Computed values

1. oxygen vacancy near the a-La₂O₃/a-HfO₂ interface, distance to interface 2 = 4.1 Å, in a-HfO₂, Hf coordination number 3: HSE (remark: one site in one model; a nearby site is lower; a lower state of another sort isn't counted; a lower structure may be missing; this method missed its lab check; includes rebonding) vertical level above valence band of amorphous La2O3 (charge +2 to +1) 4.08 eV, relaxation energy after the vertical transition (charge +2 to +1) 1.22 eV, vertical level above valence band of amorphous La2O3 (charge +1 to +2) 1.59 eV, relaxation energy after the vertical transition (charge +1 to +2) 1.27 eV, mass-weighted displacement ΔQ between the charge states (+2/+1) 5.8 amu^½ Å